Calculated properties

According to HSE06 multiphonon capture (equal parabolas, linear coupling) plus radiative capture, the As impurity in Al22Ga14N36 has a log10 of the hole capture coefficient of -7.81 cm³/s.
At the VASP (PBE+U) level, the Cd impurity in Al10Ga26N36 shows a log10 of the hole capture coefficient of -7.73 cm³/s and a radiative electron capture coefficient of 0.503 10⁻¹³ cm³/s.
At the HSE06 multiphonon capture (equal parabolas, linear coupling) plus radiative capture level, Zn in Al24Ga12N36 shows a log10 of the hole capture coefficient of -5.25 cm³/s.